Within MACE-MPA-0 (machine-learned potential), rhombohedral Al₂NP (R3̄m, #166) is found to have a VRH shear modulus G of 35.35 GPa, a Hill Young's modulus E_H of 96.20 GPa, an elastic stiffness c11 of 146.3 GPa, an elastic stiffness c12 of 104.3 GPa, an elastic stiffness c13 of 74.85 GPa and an elastic stiffness c33 of 248.8 GPa.